When the third transition state in the aqueous cleavage of the Si-Ge bond of Si(OH)2-Ge on an edge of a ten-atom cage cut from silicon and capped with H, as on a (100) face, with Si elsewhere (a cluster model of SiGe) by F⁻ (3 further explicit waters, etchant at 1 mol/L, associative path; at this point: H transfer) is calculated with ωB97M-V/SMD//B3LYP-D4, the intrinsic atomic orbital charge on the central Si is 1.61 e and the intrinsic atomic orbital charge on the leaving Ge is -0.27 e.

We ran ωB97M-V/SMD//B3LYP-D4 on the third intermediate in the aqueous cleavage of the Si-Ge bond of Si(OH)3-GeH3 (a cluster model of SiGe) by water (helped by NH3) (3 further explicit waters, etchant at 1 mol/L, associative path; at this point: with the bond broken and a new group on the center) and found that its intrinsic atomic orbital charge on the central Si is 1.94 e and its intrinsic atomic orbital charge on the leaving Ge is -0.35 e.

We ran ωB97M-V/SMD//B3LYP-D4 on the third transition state in the aqueous cleavage of the Si-Si bond of SiHF2-SiH3 (a cluster model of silicon) by F⁻ with NH4⁺ (3 further explicit waters, etchant at 1 mol/L, its parts already together, associative path; at this point: 2 H transfers) and found that its intrinsic atomic orbital charge on the central Si is 1.78 e and its intrinsic atomic orbital charge on the leaving Si is -0.18 e.

We ran ωB97M-V/SMD//B3LYP-D4 on TS3, Si-Ge scission of Si(GeH3)3-GeH3 (SiGe cluster) by OH⁻ + N(CH3)4⁺, aqueous (3 further explicit waters, etchant at 1 mol/L, its parts already together, associative path; at this point: H transfer) and found that its intrinsic atomic orbital charge on the central Si is 0.63 e and its intrinsic atomic orbital charge on the leaving Ge is -0.12 e.